First-principles data

With PBEsol, we obtain for an YIrO4(0 0 1) slab (space group P2_1/c) (10.8 Å thick layer) a density of states within about 0.2 eV of the Fermi level of 0.574 states/eV per atom. With r²SCAN, we obtain for an Au-on-Ru substitution (site 2 of 3) in Ru3Co6Cu5 (space group P3m1) (11.1% Au doping) (remark: doubtful: the result may have an error that comes from the set-up or the analysis) a net spin moment of the cell of 36.6 μB. With HSE06, we obtain for a Cd-on-Ca substitution in CaSc2O4 (space group Cmcm) (substituted fraction x = 1/6) (remark: doubtful: it includes the strain energy of another functional's geometry) a substitution energy of 4.26 eV. Calculations on a Ru-on-Ge substitution in rutile GeO2 (space group P4_2/mnm) (substituted fraction x = 1/8) with LDA yield a net spin moment of the cell of 2 μB and a largest spin moment on one atom of 1.326 μB. Calculations on a neutral Sc monovacancy (next to 1 Sc, 3 Y and 12 Zn) in YSc3Zn8 (space group P3m1) (36-atom host supercell, chemical potentials taken from the elemental phases) with r²SCAN yield a defect formation energy of 1.12 eV. Calculations on Ir3Rh5Sn4 (space group Pm) with PET-MAD-S 1.6 (machine-learned potential) yield a transverse speed of sound in a polycrystal of 2.005 km/s and an elastic Debye temperature of 267.7 K. With HSE06, we obtain for neutral Zr on the Al site in Zr4GaAl (space group P4/mcc) (24-atom host supercell, chemical potentials taken from the elemental phases) (remark: doubtful: it includes the strain energy of another functional's geometry) a defect formation energy of 1.79 eV. Calculations on a Li-on-Ga substitution in Mo2Ga2C (space group P6_3/mmc) (substituted fraction x = 1/16) with r²SCAN yield a lattice constant a of 3.040 Å, a lattice constant c of 18.10 Å, a mean distance from the doped site to its 10 nearest neighbours of 2.937 Å and a change in volume per atom of 0.493 %.